Calculated properties

At the HSE06 hybrid DFT level, a chlorine-for-oxygen substitution in amorphous aluminum-oxygen (40 at.% Al and 60 at.% O) (mean over sites) (remark: this method failed its lab check; a learned potential made the glass; the carrier often lies away from the defect) shows a trap level Et − Ev (+/0) of 5.11 eV, a trap depth Ec − Et (+/0) of 0.36 eV, a trap level Et − Ev (0/−) of 4.47 eV, a trap depth Ec − Et (0/−) of 0.99 eV, a trap level Et − Ev (+/−) of 4.79 eV and a trap depth Ec − Et (+/−) of 0.67 eV.

At the r2SCAN meta-GGA level, amorphous Zr36Ir26Cu21Ta17 (remark: a learned potential made the glass; this method failed its lab check) shows a total thermal conductivity κ_tot at 600 K of 8.94 W/(m·K).

According to r2SCAN+rVV10, amorphous Sn29In28Ga26Si17 oxide (remark: a learned potential made the glass; this method failed its lab check; its conductivities tend to be low) has a harmonic (Allen-Feldman) thermal conductivity at 600 K of 0.764 W/(m·K).

At the a learned potential level, a-Si–As–Se (5 at.% Si, 17 at.% As and 78 at.% Se) shows a volumetric mass density of 4.028 g cm⁻³, a number density of atoms of 32.029 atoms/nm³ and a mean coordination number ⟨r⟩ of 2.272.

According to r2SCAN+rVV10, amorphous Si75Sr25 oxynitride with 67% N (remark: a learned potential made the glass) has a vibrational specific heat (harmonic, T = 100 K) of 0.203 J g⁻¹ K⁻¹, a vibrational specific heat (harmonic, T = 150 K) of 0.319 J g⁻¹ K⁻¹, a vibrational specific heat (harmonic, T = 200 K) of 0.420 J g⁻¹ K⁻¹, a vibrational specific heat (harmonic, T = 250 K) of 0.504 J g⁻¹ K⁻¹, a vibrational specific heat (harmonic, T = 300 K) of 0.575 J g⁻¹ K⁻¹ and a vibrational specific heat (harmonic, T = 400 K) of 0.679 J g⁻¹ K⁻¹.

At the HSE06 hybrid DFT level, copper in an interstitial position in amorphous zirconium-aluminum-oxygen (18.2 at.% Zr, 18.2 at.% Al and 63.6 at.% O) (remark: this method missed its lab check; a learned potential made the glass) shows a σ of the vertical level E − EV over sites, q = +3 → +2 of 0.35 eV, a σ of the vertical level E − EV over sites, q = +2 → +1 of 0.41 eV, a σ of the vertical level E − EV over sites, q = +1 → +2 of 0.40 eV and a σ of the vertical level E − EV over sites, q = -1 → 0 of 0.68 eV.

At the HSE06 hybrid DFT level, nickel in an interstitial position in amorphous indium-oxygen (40 at.% In and 60 at.% O) (mean over sites) (remark: this method failed its lab check; a learned potential made the glass; only 2 of 6 sites gave a value) shows a trap level Et − Ev (2+/+) of 2.52 eV and a trap depth Ec − Et (2+/+) of -0.37 eV.

According to r2SCAN+rVV10, a-Si–Sb–Te–Se (39 at.% Si, 19 at.% Sb, 11 at.% Te and 31 at.% Se) (remark: a learned potential made the glass; this method failed its lab check; its conductivities tend to be low) has an Allen–Feldman thermal conductivity κAF at 300 K of 0.155 W/(m·K) and a 300 K thermal diffusivity of 0.121 mm²/s.